{"formula": "InGaZnO4 with an amorphous structure", "case": "O atom (bonded to 1 In, 1 Ga and 2 Zn; 2.73 Å from the defect) at an O vacancy holding two H (charge +2; as one H on metal and a hydroxyl; the missing O was bonded to 2 In, 1 Ga and 1 Zn; nearest metals Ga at 2.0 Å, In at 2.2 Å, Zn at 2.5 Å, In at 2.5 Å and Zn at 3.2 Å)", "xc": "r2SCAN meta-GGA", "remark": "such values missed their lab check; a learned potential made the glass", "nuclear quadrupole coupling constant C_Q of ¹⁷O [MHz]": 3.34, "EFG asymmetry parameter η": 0.16}